First-principles data

Task: estimate the RPBE on r2SCAN geometries result for vacancy-mediated Cd diffusion in Mo in Im-3m, No. 229 (on Mo's site, paired with a vacancy of Mo) (remark: not checked against measurements).
Answer: migration barrier in all three dimensions 1.33 eV, energy of the highest solute–vacancy exchange transition state above the lowest-energy solute–vacancy pair 0.41 eV and binding energy of the solute–vacancy pair (positive values mean binding) 0.51 eV

Q: What does DFT-r2SCAN give for vacancy-mediated W diffusion in TiSi in Pnma, No. 62 (on Ti's site, paired with a vacancy of Ti, axes b < c < a) (remark: not checked against measurements; activation energies built on it missed their lab check)?
A: The Em along [010] is 4.11 eV, the upper limit on the migration energy for diffusion in all three dimensions is 4.32 eV and the energy of the highest solute–vacancy exchange transition state above the lowest-energy solute–vacancy pair is 4.11 eV.

Task: estimate the DFT-HSE06 result for Ar interstitial migration in theta-Al2O3 in C2/m, No. 12 (path: the lowest for long-range travel along one line, charge 0) (remark: not checked against measurements).
Answer: diffusion barrier 0.34 eV, migration volume (positive if pressure raises the barrier) 0.1 Å3, rate of change of the diffusion barrier with equibiaxial tensile strain in the (001) plane -12 meV/% and dE_m/dε (uniaxial stress ∥ [100], tensile ε > 0) 25 meV/%

Task: estimate the optB86b-vdW on r2SCAN geometries result for Na interstitial migration in IrO2 in P42/mnm, No. 136 (remark: not checked against measurements).
Answer: Em along [001] 0.23 eV, upper limit on the migration energy for diffusion in all three dimensions 3.11 eV and transition-state solution energy of Na, highest saddle, vs. elemental bulk Na 1.49 eV

Q: What does DFT-PBEsol give for diffusion of the pair of substitutional S and a vacancy on Si sites along the Σ5 (310)[001] symmetric tilt grain boundary in fluorite CoSi2 (remark: not checked against measurements; a lower path may exist)?
A: The activation energy for migration along [001] is 2.39 eV, the activation energy for migration along [1-30] is 3.08 eV, the minimum migration barrier over directions, relative to the bulk value is 0.52 eV and the migration barrier in the easiest direction minus the bulk's, plus the segregation energy is -1.78 eV.

Task: estimate the optB86b-vdW on r2SCAN geometries result for vacancy-mediated Ta diffusion in NbB2 in P6/mmm, No. 191 (on Nb's site, paired with a vacancy of Nb) (remark: not checked against measurements; activation energies built on it missed their lab check).
Answer: migration energy in the (001) plane 6.21 eV, upper limit on the migration energy for diffusion in all three dimensions 8.44 eV and energy of the highest solute–vacancy exchange transition state above the lowest-energy solute–vacancy pair 6.21 eV

Task: estimate the DFT-PBEsol result for Co interstitial migration in zinc-blende ZnS in F-43m, No. 216 (path: the lowest for long-range travel, charge +1) (remark: not checked against measurements).
Answer: diffusion barrier 0.57 eV, migration volume (positive if pressure raises the barrier) 6.7 Å3, biaxial strain sensitivity of the activation energy for migration, (001) plane, tension positive, signed minimum over orientations -37 meV/%, dE_m/dε for in-plane biaxial strain, (001) plane (ε > 0 in tension, max. over orientations) -20 meV/%, (∂Em/∂ε)_min over orientations, uniaxial stress along [110], tension positive -23 meV/% and maximum strain derivative of the migration barrier over orientations, uniaxial stress along [110] (tensile strain positive) -7 meV/%

Task: estimate the DFT-r2SCAN result for Ga migration by the vacancy mechanism in MoP in P-6m2 (on Mo's site, paired with a vacancy of Mo) (remark: not checked against measurements; a structure wasn't relaxed in its final electronic state; activation energies built on it missed their lab check).
Answer: migration energy in the (001) plane 3.82 eV, upper limit on the migration energy for diffusion in all three dimensions 5.07 eV and energy of the highest solute–vacancy exchange transition state above the lowest-energy solute–vacancy pair 3.82 eV

Task: estimate the RPBE on r2SCAN geometries result for vacancy-mediated Sb diffusion in RhAl in Pm-3m, No. 221 (starting from Sb on Rh's site and a vacancy of Rh, whose lowest pair has Sb moved to Al's site) (remark: not checked against measurements; an upper bound; activation energies built on it missed their lab check).
Answer: migration barrier in all three dimensions 2.93 eV and energy of the highest solute–vacancy exchange transition state above the lowest-energy solute–vacancy pair 0.57 eV

Task: estimate the DFT-r2SCAN result for vacancy-mediated Sc diffusion in Ti3SiC2 in P63/mmc, No. 194 (on Si's site, paired with a vacancy of Si) (remark: not checked against measurements; activation energies built on it missed their lab check).
Answer: migration energy in the (001) plane 1.02 eV and energy of the highest solute–vacancy exchange transition state above the lowest-energy solute–vacancy pair 1.02 eV

Q: What does RPBE on r2SCAN geometries give for Ir migration by the interstitial mechanism in WC in P-6m2 (remark: not checked against measurements)?
A: The migration energy in the (001) plane is 0.80 eV, the upper limit on the migration energy for diffusion in all three dimensions is 3.52 eV and the transition-state solution energy of Ir, highest saddle, vs. elemental bulk Ir is 12.02 eV.

Q: What does DFT-r2SCAN give for Au interstitial migration in zircon-type HfSiO4 (path: the lowest for long-range travel along one line, charge -1) (remark: not checked against measurements)?
A: The diffusion barrier is 0.39 eV.

Q: What does RPBE on r2SCAN geometries give for vacancy-mediated Sb diffusion in AuAl2 in Fm-3m, No. 225 (on Al's site, paired with a vacancy of Al) (remark: not checked against measurements; activation energies built on it missed their lab check)?
A: The migration barrier in all three dimensions is 0.97 eV and the energy of the highest solute–vacancy exchange transition state above the lowest-energy solute–vacancy pair is 0.97 eV.

Task: estimate the DFT-PBEsol result for diffusion of the pair of substitutional Co and a vacancy on Al sites along the Σ3 (111)[1-10] symmetric tilt grain boundary in CsCl-type IrAl (remark: not checked against measurements; the defect probably lies lower away from the boundary).
Answer: activation energy for migration along [1-10] 0.94 eV and activation energy for migration along [11-2] 0.94 eV

Task: estimate the RPBE on r2SCAN geometries result for vacancy-mediated Cd diffusion in NiAl in Pm-3m, No. 221 (on Al's site, paired with a vacancy of Al) (remark: not checked against measurements; an upper bound; activation energies built on it missed their lab check).
Answer: migration barrier in all three dimensions 1.89 eV and energy of the highest solute–vacancy exchange transition state above the lowest-energy solute–vacancy pair 1.50 eV

Q: What does DFT-HSE06 give for vacancy-mediated As diffusion on the P sublattice in ZB InP (path: the lowest for long-range travel, charge -1)?
A: The diffusion barrier is 2.21 eV.

Q: What does DFT-r2SCAN give for Li interstitial migration in IrSi in Pnma, No. 62 (axes b < a < c) (remark: not checked against measurements)?
A: The Em along [010] is 1.47 eV, the migration energy in the (100) plane is 1.60 eV, the migration barrier in all three dimensions is 2.20 eV and the transition-state solution energy of Li, highest saddle, vs. elemental bulk Li is 1.95 eV.

Task: estimate the RPBE result for diffusion of the pair of substitutional Sn and a vacancy on Al sites along the Σ5 (310)[001] symmetric tilt grain boundary in θ-CuAl2 (remark: not checked against measurements).
Answer: activation energy for migration along [001] 1.15 eV, activation energy for migration along [1-30] 1.77 eV, minimum migration barrier over directions, relative to the bulk value 0.41 eV and migration barrier in the easiest direction minus the bulk's, plus the segregation energy -0.56 eV

Task: estimate the DFT-r2SCAN result for diffusion of the pair of substitutional Ti and a vacancy on Al sites in bulk Al3Sc (remark: this method missed its lab check; not relaxed in its magnetic state).
Answer: migration barrier Em 1.16 eV

Task: estimate the DFT-r2SCAN result for As interstitial migration in BN in F-43m, No. 216 (path: the lowest for long-range travel, charge -1) (remark: not checked against measurements).
Answer: diffusion barrier 6.71 eV

Task: estimate the DFT-PBEsol result for Pd interstitial migration in cubic BAs (path: the lowest for long-range travel, charge 0) (remark: not checked against measurements).
Answer: diffusion barrier 0.99 eV, migration volume (positive if pressure raises the barrier) -1.3 Å3, rate of change of the diffusion barrier with equibiaxial tensile strain in the (001) plane 17 meV/%, (∂Em/∂ε)_min over orientations, uniaxial stress along [110], tension positive 8 meV/% and maximum strain derivative of the migration barrier over orientations, uniaxial stress along [110] (tensile strain positive) 8 meV/%

Task: estimate the DFT-r2SCAN result for diffusion of the N vacancy along the Σ7 (21-30) twin boundary in WC-type TaN (remark: not checked against measurements).
Answer: activation energy for migration along [0001] 3.33 eV, activation energy for migration along [4-510] 4.37 eV, minimum migration barrier over directions, relative to the bulk value -0.98 eV and migration barrier in the easiest direction minus the bulk's, plus the segregation energy -3.94 eV

Q: What does optB86b-vdW on r2SCAN geometries give for vanadium interstitial migration in TiSi2 in Cmcm, No. 63 (axes a < c < b) (remark: not checked against measurements)?
A: The Em along [100] is 2.25 eV, the migration energy in the (010) plane is 2.39 eV, the upper limit on the migration energy for diffusion in all three dimensions is 3.15 eV and the transition-state solution energy of V, highest saddle, vs. elemental bulk V is 4.86 eV.

Task: estimate the PBEsol on r2SCAN geometries result for vacancy-mediated Mg diffusion in ScAl in Pm-3m, No. 221 (on Al's site, paired with a vacancy of Al) (remark: not checked against measurements; the whole cell distorts, so it may depend on the cell's size; an upper bound; activation energies built on it missed their lab check).
Answer: migration barrier in all three dimensions 2.72 eV and energy of the highest solute–vacancy exchange transition state above the lowest-energy solute–vacancy pair 2.25 eV

Task: estimate the DFT-PBEsol result for Ga interstitial migration in zinc-blende AlAs (path: the lowest for long-range travel, charge +1) (remark: not checked against measurements).
Answer: diffusion barrier 1.41 eV, migration volume (positive if pressure raises the barrier) 7.2 Å3, biaxial strain sensitivity of the activation energy for migration, (001) plane, tension positive, signed minimum over orientations -39 meV/%, dE_m/dε for in-plane biaxial strain, (001) plane (ε > 0 in tension, max. over orientations) -19 meV/%, (∂Em/∂ε)_min over orientations, uniaxial stress along [110], tension positive -74 meV/% and maximum strain derivative of the migration barrier over orientations, uniaxial stress along [110] (tensile strain positive) 36 meV/%

Q: What does PBEsol on r2SCAN geometries give for vacancy-mediated Nb diffusion on the Ti sublattice in Ti2CN in I41/amd, No. 141 (an ordered alloy) (remark: not checked against measurements; activation energies built on it missed their lab check)?
A: The Em along [100] is 4.82 eV, the upper limit on the migration energy for diffusion in all three dimensions is 5.51 eV and the energy of the highest solute–vacancy exchange transition state above the lowest-energy solute–vacancy pair is 4.82 eV.

Task: estimate the DFT-r2SCAN result for Al interstitial migration in sinoite (Si2N2O) (path: the lowest for long-range travel along one line, charge +3) (remark: not checked against measurements).
Answer: diffusion barrier 0.82 eV, migration volume (positive if pressure raises the barrier) 16.1 Å3, rate of change of the diffusion barrier with equibiaxial tensile strain in the (001) plane -195 meV/% and dE_m/dε (uniaxial stress ∥ [100], tensile ε > 0) 65 meV/%

Task: estimate the DFT-PBEsol result for interstitial-mechanism diffusion of H along the Σ3 (112)/[1-10] symmetric tilt grain boundary of RuAl (CsCl type) (remark: not checked against measurements).
Answer: activation energy for migration along [1-10] 0.53 eV, activation energy for migration along [11-1] 0.58 eV, minimum migration barrier over directions, relative to the bulk value 0.34 eV and migration barrier in the easiest direction minus the bulk's, plus the segregation energy -0.01 eV

Task: estimate the optB86b-vdW on r2SCAN geometries result for vacancy-mediated Mo diffusion in Ni2Al3 in P-3m1, No. 164 (on Al's site, paired with a vacancy of Al) (remark: not checked against measurements; a lower resting form in this method isn't counted; activation energies built on it missed their lab check).
Answer: migration energy in the (001) plane 0.89 eV, upper limit on the migration energy for diffusion in all three dimensions 1.17 eV and energy of the highest solute–vacancy exchange transition state above the lowest-energy solute–vacancy pair 0.97 eV

Task: estimate the DFT-r2SCAN result for Sn interstitial migration in NbSi2 in P6222, No. 180 (remark: not checked against measurements).
Answer: Em along [001] 2.27 eV, migration barrier in all three dimensions 2.53 eV and transition-state solution energy of Sn, highest saddle, vs. elemental bulk Sn 6.68 eV

Task: estimate the RPBE on r2SCAN geometries result for vacancy-mediated Cr diffusion in NbN in P-6m2, No. 187 (on Nb's site, paired with a vacancy of Nb) (remark: not checked against measurements; activation energies built on it missed their lab check).
Answer: migration energy in the (001) plane 2.48 eV, upper limit on the migration energy for diffusion in all three dimensions 3.15 eV and energy of the highest solute–vacancy exchange transition state above the lowest-energy solute–vacancy pair 1.77 eV

Q: What does DFT-PBEsol give for diffusion of the pair of substitutional Cl and a vacancy on Si sites along the (103)[010] symmetric tilt grain boundary in C11b MoSi2 (remark: not checked against measurements)?
A: The activation energy for migration along [010] is 2.07 eV, the activation energy for migration along [-301] is 2.61 eV, the minimum migration barrier over directions, relative to the bulk value is 0.66 eV and the migration barrier in the easiest direction minus the bulk's, plus the segregation energy is -0.83 eV.